Computed values

Cs2NaPuF6 (Fm-3m) by DFT-HSE06 => calculated lowest direct bandgap 4.10 eV
ScPtP (P-62m) by DFT-r2SCAN => Sc 3d orbital occupancy per atom 2.0, centre of gravity of the occupied Sc 3d states with respect to the Fermi energy -2.89 eV, Pt 5d orbital occupancy per atom 8.9, centre of gravity of the occupied Pt 5d states with respect to the Fermi energy -4.04 eV, P 3p orbital occupancy per atom 3.9, centre of gravity of the occupied P 3p states with respect to the Fermi energy -4.70 eV
Ca2SF2 (P-3m1) by DFT-r2SCAN => calculated lowest direct bandgap 4.05 eV
CaPdNpSe3 (P21/m), 237Np Mössbauer spectrum by DFT-r2SCAN => chemical isomer shift of neptunium with respect to NpAl2 15 mm/s
Zr2Ni9Sb (P4/mmm) by DFT-r2SCAN => mean Bader charge on zirconium atoms 1.58 e, mean Bader charge on nickel atoms -0.38 e, mean Bader charge on antimony atoms 0.25 e
YMn2Ge2 (I4/mmm) by DFT-r2SCAN => magnetic moment 0.0 Bohr magnetons per atom
Y4CO3 (P2/c) by DFT-r2SCAN => stiffness matrix element C11 276 GPa, stiffness matrix element C12 82.6 GPa, stiffness matrix element C13 91.5 GPa, stiffness matrix element C22 273 GPa, stiffness matrix element C23 85.1 GPa, stiffness matrix element C33 276 GPa
Co4ZnGa5 (P4/mmm) by DFT-r2SCAN => shear modulus 61.7 GPa, elastic modulus 162 GPa, Poisson's ratio σ 0.32, theoretical density 8.72 g/cm3, bulk modulus (K) 148 GPa, elastic anisotropy index Aᵁ 0.91